HSE06 ΔSCF on r2SCAN geometries predicts that an In atom (neighbours O at 2.01, 2.01, 2.03, 2.23 and 2.27 Å; nearest metal In at 3.08 Å) in amorphous InGaZnO4 of low density (5.53 g/cm³) (defect-free, quenched sample 5) (remark: not checked against measurements; a learned potential made the glass) has a ΔBE(In 3d) relative to the In mean in the defect-free film of -0.11 eV.